Computed values

- ordered W₀.₅Mo₀.₅Al₅ (P312), point defect Cd_Al (site 2 of 5), 1 in 30: LAK (remark: doubtful: it includes the strain energy of another functional's geometry) ΔE_sub 1.92 eV
- InGaS2 (R3m), sheet, 4 layers: DFT (LDA) directional harmonic mean hole mass ⟨1/m_h*⟩⁻¹ 3.022 m0